DFT results

Crystal, Space group, Functional, Remark, Energy relative to the composition-weighted average of InBi2 and InSb2 in their P6/mmm forms [meV/atom]
In2Bi3Sb, P-6m2, r2SCAN+rVV10, doubtful: the cell and its end members may not have kept one structure, 1.292